Simulation summary

GaAlSb₂ (space group P-4m2), As_Al center, alloy with ordered site occupancies by HSE06 -> minimum stable charge state 0.00 e